Computed values

At the MACE-MPA-0 (machine-learned potential) level, the potassium sodium copper telluride KNaCu₂Te₂ (space group P3̄m1, no. 164) (remark: without LO-TO splitting) shows a top optical phonon of 177 cm-1. At the r²SCAN level, the titanium antimonide Ti₃Sb (space group Cmcm, no. 63) shows an energy of formation of -0.41 eV/atom. According to GAM, CaNi₂PtAl₂ intermetallic (space group Cmmm, no. 65) has a volume of 16.1 Å³/atom. According to PET-OMAD-S (machine-learned potential), Ga₄PAs₃ (space group I4̄2m, no. 121) has a bulk modulus of 67 GPa. According to DFT-LDA, PdAuIn2 (space group P4/mmm) (on the lattice of PdNiIn2) has a density of states within about 0.2 eV of the Fermi level of 0.232 states/eV per atom and a mean Fermi velocity of 11.49 10⁵ m/s. At the HSE level, CaZnPH (space group R3̄m, no. 166) shows a calculated band gap of 1.56 eV. According to HSEsol, SiGe (space group P4322) (+1.2% uniaxial strain along [001]) has a calculated smallest direct gap of 0.943 eV. At the GGA-PBEsol level, Y2S2Se (space group Immm) (on the lattice of Sc2S2Se) shows a lowest optical phonon at the zone centre (negative if imaginary) of 26.41 cm⁻¹, a mean electronic relative permittivity of 8.643 and a long-wavelength refractive index (mean over directions) of 2.940.